First-principles data

With DFT-PBEsol, we obtain for orthorhombic TeSe₃ in Fmmm (remark: doubtful: it relaxed to a cell whose proportions differ from the given one's by over 8%) a density of states N(E) averaged over approximately EF ± 0.4 eV of 0.518 states/eV per atom and an E − E(Cmmm ordering) of 14.81 meV atom⁻¹.